With r2SCAN+rVV10, we obtain for an unsupported 8-cation-layer (111) slab cleaved from ferroelectric o-HfO$_2$ (Pca21) (polar along c, each face carrying 4 H$_2$O per 45 Å² surface cell) (remark: not checked against measurements) an interlayer separation Δz between cation planes 1 and 2 (plane 1 at the positive polar surface) of 2.967 angstrom, an interlayer separation Δz between cation planes 2 and 3 (plane 1 at the positive polar surface) of 2.962 angstrom, an interlayer separation Δz between cation planes 3 and 4 (plane 1 at the positive polar surface) of 2.960 angstrom, an interlayer separation Δz between cation planes 4 and 5 (plane 1 at the positive polar surface) of 2.960 angstrom, an interlayer separation Δz between cation planes 5 and 6 (plane 1 at the positive polar surface) of 2.962 angstrom and an interlayer separation Δz between cation planes 6 and 7 (plane 1 at the positive polar surface) of 2.960 angstrom. With a collision-limit estimate on PBE0-D3(BJ), we obtain for the gas-phase reaction [IrCl(PF3)2]2 → 2 IrCl(PF3)2 (remark: not checked against measurements) a log10 of the upper-bound first-order rate constant (s⁻¹) in the high-pressure limit at 200 °C of -2.8, a log10 of the upper-bound first-order rate constant (s⁻¹) in the high-pressure limit at 300 °C of 1.1 and a log10 of the upper-bound first-order rate constant (s⁻¹) in the high-pressure limit at 400 °C of 3.9. Calculations on the surface reaction B2(ads) → 2 B(ads) on Si-terminated IrSi(011) (lattice constants b < a < c) with optB88-vdW//rev-vdW-DF2 (remark: the same calculation in rev-vdW-DF2 missed its lab check) yield an activation energy from the adsorbed reactant of 1.25 eV. With rev-vdW-DF2, we obtain for the reaction COH* → CO* + H* on Si-terminated Mo3Si(110) a d$_{TS}$(O-H), breaking bond of 1.14 angstrom, a TS imaginary mode frequency with a frozen slab (absolute value) of 737 cm^-1, a net QTAIM charge on the adsorbate in the transition state of -0.39 e and a ΔZPE‡ (forward) of -0.15 eV.